RuNb₃ in Pm3̄n, #223 by optB88-vdW => density of states within about 0.4 eV of the Fermi level 0.812 states/eV per atom